According to PET-OMat-S (machine-learned potential), O9 Sb2 Sr3 Zn1 (P3̄m1, #164) has a frequency of the lowest Γ-point optical mode (negative values denote imaginary frequencies) of -116.3 1/cm.
According to PBEsol, aluminum niobate (AlNbO₄) (P2₁2₁2, #18) (-0.5% biaxial strain in the (100) plane) has a frequency of the lowest Γ-point optical mode (negative values denote imaginary frequencies) of 133.2 1/cm, a one-third of the trace of the high-frequency dielectric tensor of 5.525 and a zero-frequency electronic refractive index (directional average) of 2.350.
According to PET-OMAD-S (machine-learned potential), Na3VTe4 (P-43m) has a frequency of the lowest Γ-point optical mode (negative values denote imaginary frequencies) of 15.17 1/cm.
According to SevenNet-0 (machine-learned potential), Hf1 O7 Sr3 Ti1 (I4mm, #107) has a frequency of the lowest Γ-point optical mode (negative values denote imaginary frequencies) of -183.2 1/cm.
At the MACE-MPA-0+D3(BJ) (machine-learned potential) level, C7H10O5 (P1) (at 4 GPa) (remark: doubtful: it relaxed to a cell whose proportions differ from the given one's by over 8%) shows a frequency of the lowest Γ-point optical mode (negative values denote imaginary frequencies) of 88.13 1/cm.
At the PET-MAD-S 1.6+D3(BJ) (machine-learned potential) level, Al5 In1 P6 (C222, #21) shows a frequency of the lowest Γ-point optical mode (negative values denote imaginary frequencies) of 90.75 1/cm.
According to MACE-MPA-0 (machine-learned potential), Al1 Hf1 Mo3 Nb3 (R3, #146) has a frequency of the lowest Γ-point optical mode (negative values denote imaginary frequencies) of 85.82 1/cm.
According to PET-OMat-S (machine-learned potential), Ge1 Ni2 Si1 (P4/nmm, #129) has a frequency of the lowest Γ-point optical mode (negative values denote imaginary frequencies) of 95.49 1/cm.
According to r²SCAN, Ba1 Cd1 Na1 Sb1 (P4/nmm, #129) has a frequency of the lowest Γ-point optical mode (negative values denote imaginary frequencies) of 21.76 1/cm.
At the PET-OMat-S (machine-learned potential) level, As3 P1 Rh4 Ti4 (Pm, #6) shows a frequency of the lowest Γ-point optical mode (negative values denote imaginary frequencies) of 84.03 1/cm.
At the MACE-MPA-0 (machine-learned potential) level, O6 Rb2 Ru1 Sc1 (Fm3̄m, #225) shows a frequency of the lowest Γ-point optical mode (negative values denote imaginary frequencies) of 121.4 1/cm.
At the LDA level, Co1 Fe1 Mn2 (Imm2, #44) shows a frequency of the lowest Γ-point optical mode (negative values denote imaginary frequencies) of 134.4 1/cm.